Computed values

AlLiP2S6 (space group No. 149), element: Li; r2SCAN+rVV10, harmonic; square root of the one-axis MSD of lithium atoms at 298 K calculated with the r²SCAN functional 0.180 Å